Calculated properties

Ca4As2S (I-42d) by Boltzmann equation in r2SCAN+rVV10 → fraction of the phonon thermal conductivity carried by interband tunneling at 300 K (r2SCAN BTE) 14.71 %, ratio of maximum to minimum directional lattice thermal conductivity at 300 K from the Boltzmann transport equation with the r2SCAN functional 1.22, lowest directional κ$_{L}$ at 300 K (r2SCAN, phonon BTE) 2.13 W/m-K, average frequency-normalised phonon linewidth at 300 K (Boltzmann transport, r2SCAN) 1.79 %, κ$_{l}$,avg (300 K, phonon BTE, r2SCAN) 2.29 W/m-K
Ca$_{4}$Nb$_{25}$O$_{40}$ (P2/m) by r2SCAN, for the best-conducting or the mean polarisation (remark: above a zero of ε1 at 0.56 eV that is too damped to count) → lowest plasmon energy (best-conducting or mean polarization) 3.02 eV
CaAu$_{6}$Si$_{2}$ (P4/mmm) by r²SCAN → total magnetic moment per atom 0.00 μ_B/atom
Sr$_{6}$N$_{3}$Cl$_{2}$F (P-3m1) by HSE → calculated E$_{gap}$ 2.79 eV
CoPd$_{2}$ (Immm), (110)-oriented surface by r²SCAN → surface formation energy 1.60 J m⁻²
MgCu2-type ZrFe$_{2}$ by GGA-PBEsol → mean spin polarization of the phonon-limited electrical conductivity 38 %, highest spin polarisation of the phonon-limited conductivity along any direction 38 %, magnitude of the average transport spin polarization (electron–phonon scattering only) 38 %, intrinsic (phonon-limited) resistivity along the easy transport direction at 300 K 25.85 μΩ·cm
Nd2Co2SiC (Immm) by r²SCAN → ρ$_{calc}$ 6.97 g/cm3, formation energy with respect to competing phases -5 meV per atom, DOS(E$_{F}$) 0.35 per eV per atom
SnSi$_{3}$O$_{8}$ (P3$_{2}$21) by r²SCAN → thermal-conductivity-weighted median phonon mean free path at 300 K from r2SCAN BTE calculations 24.8 nm, lattice contribution to the thermal conductivity at 300 K (directional average, single isotope per element, r2SCAN + BTE) 1.90 W/m-K, four-phonon scattering fraction for heat-carrying modes at 300 K from the Boltzmann transport equation with r2SCAN 35.0 %
manganese aluminate (Imma) by time-dependent r2SCAN → main EELS peak energy (TDDFT) 24.2 eV
AuIrTe$_{4}$ (P2/m) by Meep, on r2SCAN+rVV10 → extinction ratio of the wire grid at 248 nm 25.8 dB, TM transmittance of the wire-grid polarizer at 248 nm 46 %
HgZnS$_{2}$ (R3m) by a fit to the RPA's screening (on r2SCAN's bands) → reciprocal screening length 1.25 Å⁻¹
Zn$_{2}$GeSe$_{4}$ (I-42m) by G0W0 from r2SCAN → calculated minimum direct gap minus fundamental gap from G0W0, excluding exciton binding 0.00 eV
LuBiO$_{3}$ (R3c) by HSE → total magnetic moment per atom 0.00 μ_B/atom
HfNi$_{2}$Si$_{3}$ (I4/mmm) by r²SCAN → increase in Raman shift of the highest-energy Raman-allowed mode under a linear compression of 1% 24.8 1/cm
LaScS3 (Pnma), temperature: 300 by r²SCAN → maximum directional lattice thermal conductivity at 300 K from the Boltzmann transport equation with r2SCAN 2.68 W/m-K, lattice contribution to the thermal conductivity at 300 K (directional average, single isotope per element, r2SCAN + BTE) 2.44 W/m-K, four-phonon scattering fraction for heat-carrying modes at 300 K from the Boltzmann transport equation with r2SCAN 9.7 %, thermal-conductivity-weighted median phonon mean free path at 300 K from r2SCAN BTE calculations 31.3 nm, κ$_{lat}$ along the a axis at 300 K from the phonon Boltzmann equation in r2SCAN 2.68 W/m-K, component of the lattice thermal conductivity tensor along b at 300 K (DFT-r2SCAN, BTE) 2.50 W/m-K
Ba$_{3}$Ge$_{6}$O$_{9}$N$_{4}$ (P3) by HSE → calculated E$_{gap}$ 4.76 eV